{"compound": "PbBaSe2", "space_group": "P63/mmc", "system": "in the unit cell of BaCaSe2", "method": "HSE12+SOC", "lowest Γ-point phonon frequency excluding acoustic modes (imaginary reported as negative) [cm⁻¹]": 30.84}
{"compound": "Co2YP2", "space_group": "I4/mmm", "system": "(100) biaxial strain, ε∥ = -2.4%, ε⊥ = 0", "method": "PBEsol", "lowest Γ-point phonon frequency excluding acoustic modes (imaginary reported as negative) [cm⁻¹]": 192.8}
{"compound": "Al3CuRu2", "space_group": "Cmmm", "method": "PBEsol", "lowest Γ-point phonon frequency excluding acoustic modes (imaginary reported as negative) [cm⁻¹]": 132.1}
{"compound": "CdNaCsS2", "space_group": "P3m1", "method": "PBEsol", "lowest Γ-point phonon frequency excluding acoustic modes (imaginary reported as negative) [cm⁻¹]": 55.10}
{"compound": "ordered ZnSi0.75Ge0.25N2", "space_group": "P1", "system": "under 1.5 GPa pressure", "method": "r2SCAN", "lowest Γ-point phonon frequency excluding acoustic modes (imaginary reported as negative) [cm⁻¹]": 141.6, "relative permittivity εr (electronic contribution, averaged over directions)": 4.929, "long-wavelength refractive index n∞ averaged over polarisation directions": 2.220}
{"compound": "Cu2W", "space_group": "I4/mmm", "system": "in the unit cell of TaCu2", "method": "PET-OMat-S (machine-learned potential)", "lowest Γ-point phonon frequency excluding acoustic modes (imaginary reported as negative) [cm⁻¹]": 123.5}
{"compound": "SbCrF6", "space_group": "R-3", "method": "PET-OMat-S (machine-learned potential)", "remark": "doubtful: it relaxed to a cell whose proportions differ from the given one's by over 8%", "lowest Γ-point phonon frequency excluding acoustic modes (imaginary reported as negative) [cm⁻¹]": 57.49}
{"compound": "PtN2O2", "space_group": "R-3m", "method": "LDA", "remark": "doubtful: it relaxed to a cell whose proportions differ from the given one's by over 8%", "lowest Γ-point phonon frequency excluding acoustic modes (imaginary reported as negative) [cm⁻¹]": 64.10, "relative permittivity εr (electronic contribution, averaged over directions)": 5.246, "long-wavelength refractive index n∞ averaged over polarisation directions": 2.290, "Δn (ne − no)": -0.851}